{"compound": "Ag₂CuPO₄", "space_group": "P1", "system": "ε = +1.6% along [001], all other strain components zero", "method": "BEEF-vdW", "directional harmonic mean hole mass ⟨1/mh*⟩⁻¹ [m₀]": 2.769}
{"compound": "enargite-type copper selenophosphate", "system": "biaxially strained by -1% in the (001) plane", "method": "PET-OMat-S (machine-learned potential)", "strain-induced change in total energy [meV atom⁻¹]": 1.742, "average of the two in-plane principal stresses (tension taken as positive) [GPa]": -1.294}
{"compound": "HgSnBi2", "space_group": "Pmmn", "method": "revTPSS", "remark": "doubtful: it includes the strain energy of another functional's geometry", "heat of formation [eV/atom]": 0.02}
{"compound": "ilmenite-type CuVO3", "space_group": "R-3", "system": "+4.5% uniaxial strain along [0001], other dimensions held", "method": "r2SCANh", "calculated Eg^dir [eV]": 1.378}